Calculated properties

Formula  Symmetry  System  Functional  Result
La5Si3  P63/mcm  -  r2SCAN  ħω_p 1.81 eV; rms electron group velocity at EF 2.33 ×10⁵ m/s; figure of merit ρ0λ 38.1 ×10⁻¹⁶ Ω m²; lowest plasma frequency ωp 1.56 eV; Drude plasma energy (maximum over directions) 2.24 eV; figure of merit ρλ along the optimal transport axis 25.0 ×10⁻¹⁶ Ω m²
InCrSe2  R3m  -  r2SCAN  ε2 at 0.5 eV excluding the intraband (Drude) term 1.1; ε2 at 0.75 eV excluding the intraband (Drude) term 3.8; ε2 at 1 eV excluding the intraband (Drude) term 5.7; ε2 at 1.25 eV excluding the intraband (Drude) term 10; ε2 at 1.5 eV excluding the intraband (Drude) term 12; ε2 at 2 eV excluding the intraband (Drude) term 12
CuReCl6  C2/m  -  r²SCAN+rVV10  ⟨q_Bader⟩(Cu) 0.97 e; ⟨q_Bader⟩(Re) 1.83 e; ⟨q_Bader⟩(Cl) -0.47 e
Ba3Cu4Ga2  C2/m  -  r2SCAN  average Bader volume of Ba 30.6 Å^3; average Bader volume of Cu 21.7 Å^3; average Bader volume of Ga 25.2 Å^3
LaRhSn  Pnma  -  r2SCAN  Re εr at 633 nm wavelength 2.6; optical dielectric constant (imaginary part, 633 nm) 15
BaBe2As2  I4/mmm  -  r2SCAN  hole eff. mass (ab plane) 0.26 m_e; hole eff. mass (c direction) 0.97 m_e
Na2PdIn2O6  C2/m  -  r²SCAN shifted to the HSE06 gap  refractive index extrapolated to infinite wavelength 2.07; clamped-ion dielectric permittivity ε(∞) 4.27; refractive index at 589 nm 2.15; long-wavelength Δn 0.236; birefringence at 589 nm 0.281; constringence 16
Hf4NbPd3  P4/mmm  -  r2SCAN  density of states at the Fermi level 0.98 per eV per atom
Sc3AuN  Pm-3m  -  r2SCAN  λ at the reflectance dip 410 nm; dip reflectivity R_dip 25 %
Mg3InGa4  Pmma  -  r2SCAN  principal component of the electric field gradient at the indium site 2.68 ×10²¹ V/m²; EFG asymmetry parameter η at the In site 0.32; abs(CQ) for In 49.9 MHz; frequency of the uppermost In NQR line 8.25 MHz
PtGeS4  C2/m  -  r²SCAN+rVV10  occupied S 3p band centre relative to the VBM -2.97 eV
Sr6Sb2AsP  P21/c  121Sb Mössbauer spectrum  r²SCAN+rVV10  δ(Sb) relative to InSb 1.17 mm/s; Sb quadrupole interaction eQV_zz 2.28 mm/s; principal component of the electric field gradient at the antimony site -5.19 ×10²¹ V/m²; EFG asymmetry parameter η at the Sb site 0.38
MgTa2Pt9  P4/mmm  -  r2SCAN  bare Drude plasma energy 2.02 eV; solar absorptivity of the opaque material 42 %; visible light transmittance of a 10 nm film 12 %; bandwidth of hyperbolic dispersion 0.00 eV; mean interband ε″ (800–2500 nm) 28
Ba2Pd2Sn  Immm  119Sn Mössbauer spectrum  r2SCAN  Sn Mössbauer isomer shift with respect to CaSnO3 or SnO2 1.83 mm/s; ΔEQ(Sn) 0.76 mm/s; principal component of the electric field gradient at the tin site -9.04 ×10²¹ V/m²; EFG asymmetry parameter η at the Sn site 0.24
TaWB  Cmcm  -  r2SCAN  bare Drude plasma energy 4.68 eV; minimum Drude plasma frequency over polarization directions 4.51 eV; solar absorptivity of the opaque material 43 %; visible light transmittance of a 10 nm film 21 %; bandwidth of hyperbolic dispersion 0.00 eV; mean interband ε″ (800–2500 nm) 36
TlPuBr5  C2/c  -  HSE06  calculated energy band gap 1.65 eV
Ru5GaAl6  Immm  -  r2SCAN  incompressibility 197 GPa
Y2Ru3Al  R-3m  -  r2SCAN  density of states at the Fermi level 0.60 per eV per atom
VRu2Zn  Cmcm  -  r2SCAN  bare Drude plasma energy 3.60 eV; minimum Drude plasma frequency over polarization directions 3.19 eV; lowest bulk plasmon energy 14.64 eV; solar absorptivity of the opaque material 37 %; visible light transmittance of a 10 nm film 8 %; bandwidth of hyperbolic dispersion 0.00 eV
SrCaCuGe2Si  Fmmm  -  r2SCAN  ε2 at 0.5 eV excluding the intraband (Drude) term 19; ε2 at 0.75 eV excluding the intraband (Drude) term 22; ε2 at 1 eV excluding the intraband (Drude) term 11; ε2 at 1.25 eV excluding the intraband (Drude) term 8.4; ε2 at 1.5 eV excluding the intraband (Drude) term 7.3; ε2 at 2 eV excluding the intraband (Drude) term 18
NaHgPbAs  F-43m  -  HSE06  calculated energy band gap 0.00 eV
LaPdCuAl  R3m  -  r2SCAN  abs(CQ) for Pd 214 MHz; frequency of the uppermost Pd NQR line 64.3 MHz; principal component of the electric field gradient at the copper site 6.95 ×10²¹ V/m²; EFG asymmetry parameter η at the Cu site 0.00; abs(CQ) for Cu 36.9 MHz; frequency of the uppermost Cu NQR line 18.5 MHz
C16H20Cl2FeMnN6O2  P-1  -  r²SCAN+rVV10  first-neighbor distance r(Mn–O) 2.23 Å
Na8ZrP4  Fd-3m  -  r²SCAN + spin-orbit coupling  split-off energy Δso 0.023 eV; SOC-induced valence-band spin splitting 0.00 meV; linear-in-k valence-band spin-splitting parameter 0.00 eV Å; spin-splitting energy ΔE (CB) 0.00 meV; linear spin-splitting coefficient of the conduction band 0.00 eV Å
Sr3Y3ScSe8  R-3m  -  r²SCAN+rVV10  first-neighbor distance r(Sc–Se) 2.79 Å; first-neighbor distance r(Y–Se) 2.87 Å; first-neighbor distance r(Sr–Se) 3.03 Å
Cs6Br5Cl  C2/m  -  r2SCAN  bandgap (r2SCAN, SOC not included) 5.04 eV
heidornite (Na2Ca3B5O8(SO4)2(OH)2Cl)  -  -  r2SCAN  ⟨q_Bader⟩(O) -1.53 e
Ti3Rh2IrGa3  P-62m  -  r2SCAN  per-atom electron population of the occupied Ti(3d) states 2.8; titanium 3d band centre (filled states only, Fermi level at zero) -2.14 eV; per-atom electron population of the occupied Rh(4d) states 8.3; rhodium 4d band centre (filled states only, Fermi level at zero) -3.18 eV; per-atom electron population of the occupied Ir(5d) states 8.0; iridium 5d band centre (filled states only, Fermi level at zero) -3.46 eV
ZnBeS2  P-4m2  -  HSE06  calculated energy band gap 4.11 eV
CaZnSiO4  Cmcm  -  r2SCAN  ⟨q_Bader⟩(Ca) 1.62 e; ⟨q_Bader⟩(Zn) 1.32 e; ⟨q_Bader⟩(Si) 3.30 e; ⟨q_Bader⟩(O) -1.56 e
Rb2Sc2HfS6  C2/m  -  r²SCAN+rVV10  principal component of the electric field gradient at the rubidium site -7.36 ×10²¹ V/m²; EFG asymmetry parameter η at the Rb site 0.04; abs(CQ) for Rb 23.8 MHz; frequency of the uppermost Rb NQR line 11.9 MHz; principal component of the electric field gradient at the scandium site 0.168 ×10²¹ V/m²; EFG asymmetry parameter η at the Sc site 0.51
NiPS  Pbcn  -  r²SCAN+rVV10  m*e (∥ layers) 1.1 m_e; electron DOS effective mass 1.8 m_e; 300 K effective density of conduction-band states NC 6.2e+19 per cm³; splitting between the lowest and second-lowest conduction bands 0.00 eV; effective mass of a hole (m*h) 3.9 m_e; in-plane hole effective mass 6.8 m_e